Simulation summary

SiO2(101) (α-cristobalite, 4.9 single silanols/nm²), band of the Si-O stretch of OH bonded to Si (mixed with the bend of OH bonded to Si; motion of the slab's own bonds; 6 modes per cell) at the reacting site before the step La-O-H* + HfCl4 → La-O-HfCl3* + HCl (earlier: LaCp3 binds at O-H and loses Cp as CpH, then H2O replaces the grafted group's Cp with OH, releasing CpH (twice)), 1.6 nm² surface cell | PBEsol (remark: other bonds also changed, which the equation doesn't show) | average length of the stretching bonds: 1.645 angstrom